Computed values

Fr₃AtI₂Br₃Cl₃ in Cm, No. 8 by DFT-PBEsol → formation energy from the elements -1.19 eV per atom